At the GGA-PBEsol level, a monoclinic intermetallic CoNi4Cu5(110) slab in C2/m (10.1 Å film) shows a mean nearest-neighbour distance of 2.401 Å, a distance between the top and bottom atomic planes of the slab of 9.286 Å and a minimum atomic pair distance r_min of 2.292 Å.

At the r²SCAN level, the (101) surface plane of tetragonal tantalum nickel phosphide (Ta4NiP) in P4/mcc (5.7 Å film) shows a mean nearest-neighbour distance of 2.494 Å, a distance between the top and bottom atomic planes of the slab of 4.431 Å and a minimum atomic pair distance r_min of 2.384 Å.

According to GGA-PBEsol, the (110) surface plane of tetragonal chromium manganese silicide (CrMn2Si) in P4/mmm (3.9 Å film) (remark: doubtful) has a surface energy per unit area of 2.39 J m-2.

At the LDA level, monoclinic yttrium bismuth copper oxide (YBi2Cu3O6) in C2/m (remark: doubtful) shows a directionally averaged hole effective mass (harmonic mean) of 1.308 m_0.

According to GGA-PBEsol, a monoclinic divanadium trioxide(100) slab in C2/m (19.9 Å film) has an electron work function of 5.05 eV. As measured, V2O3 (R-3c) has a work function of 4.9 eV (photoemission spectroscopy).

According to HSE, Mo substituting for Nb (site 3 of 4) in Ta3Nb5P8 in Amm2 (1 in 10) has a calculated HOMO-LUMO energy gap ΔE_HL of 0.000 eV.

At the SevenNet-l3i5 (machine-learned potential) level, monoclinic Ge3O8Zr in P2 shows a Debye temperature derived from elastic moduli of 558.9 K.

According to GGA-PBEsol, a neutral missing fluorine atom (v(F)) (site 4 of 4) in orthorhombic thallium cadmium zirconium fluoride (TlCdZrF7) in Cmcm (40-atom cell, from the pure elements) (remark: doubtful: a label or description may not fit the structure that was computed) has a formation energy E_f of 5.17 eV.

At the GGA-PBEsol level, magnesium replacing lithium (Mg(Li)) (site 1 of 3) in orthorhombic lithium neptunium oxide (Li3NpO4) in Fmmm (1 in 12) shows a total spin moment m_s of the cell of 9 Bohr magnetons and a maximum local spin moment of 1.915 Bohr magnetons.

At the GGA-PBEsol level, hexagonal intermetallic MgGa in P-6m2 shows a mean density of states in a window of roughly ±0.4 eV centred on E_F of 0.357 states/eV per atom.

According to GGA-PBEsol, a TiNiSi-type AlPdY(001) slab (3.8 Å film) has an electron work function of 2.90 eV.

At the r²SCAN level, monoclinic CsHSe in P21/m shows a directionally averaged hole effective mass (harmonic mean) of 1.038 m_0.

According to r²SCAN, rhombohedral lithium lead manganese chloride (Li2PbMnCl6) in R-3 has an electron effective mass of 1.15 m_0.

At the GAM level, the (110) surface plane of monoclinic niobium ruthenium telluride (Nb2RuTe4) in C2/m (10.6 Å film) (remark: doubtful: it includes the strain energy of another functional's geometry) shows a surface energy per unit area of 0.35 J m-2.

According to r2SCAN-L, chromium replacing silicon (Cr(Si)) in tetragonal ditantalum silicide in I4/mcm (1 in 8) has a mean density of states in a window of roughly ±0.4 eV centred on E_F of 0.636 states/eV per atom.

According to MS-B86bl, A15 triniobium aluminide in Pm-3n has a mean density of states in a window of roughly ±0.4 eV centred on E_F of 1.264 states/eV per atom.

At the HSE level, a tetragonal indium(II) telluride(101) slab in I4/mcm (8.1 Å film) shows a conduction band minimum below the vacuum level of 3.84 eV.

According to TPSSh, a neutral lead antisite on the tin site (Pb(Sn)) in triclinic lead tin sulfide (Pb3SnS4) in P-1 (32-atom cell) has a calculated largest energy gap near the Fermi level of 0.621 eV and a calculated HOMO-LUMO energy gap ΔE_HL of 0.621 eV.

At the WC level, the (101) surface of KGaPo2 in I4/mcm (5.5 Å film) (remark: doubtful: it includes the strain energy of another functional's geometry) shows a surface energy per unit area of 0.17 J m-2.

At the r²SCAN level, an orthorhombic MnO8Sb2Sn(010) slab in Cmmm (3.4 Å film) (remark: not the ground state) shows a net spin moment of 0.25 μB per atom.

At the GGA-PBEsol level, a thin film exposing the (100) face of rubidium nickel antimonide (Rb2NiSb2) (about 7 Å thick (on the ordered crystal's own axes), with P for the outermost Sb) shows a mean nearest-neighbour distance of 2.718 Å, a distance between the outermost atomic planes of 5.479 Å and a distance from a substituent to the closest unsubstituted atom of the slab of 2.179 Å.

At the r²SCAN level, the (100) surface plane of orthorhombic yttrium copper selenide (Y2CuSe) in Cmcm (15.4 Å film) shows an electron work function of 2.85 eV.

According to PET-OMat-S (machine-learned potential), hexagonal scandium silver aluminum germanide (Sc3AgAl3Ge2) in P-62m has an isotropic shear modulus μ (Hill approximation) of 40.88 GPa, a Young's modulus (Voigt–Reuss–Hill average) of 106.4 GPa, a single-crystal elastic constant C11 of 131.6 GPa, a single-crystal elastic constant C12 of 75.86 GPa, a single-crystal elastic constant C13 of 59.82 GPa and a single-crystal elastic constant C33 of 148.9 GPa.

At the SOGGA level, a neutral missing molybdenum atom (Va(Mo)) (6-fold site) in trigonal Mo2S7TeV2 in P3m1 (36-atom cell) shows a mean density of states in a window of roughly ±0.4 eV centred on E_F of 0.502 states/eV per atom, a spin polarization near the Fermi level of -11.57 %, a total spin moment m_s of the cell of 4.361 Bohr magnetons and a maximum local spin moment of 0.737 Bohr magnetons.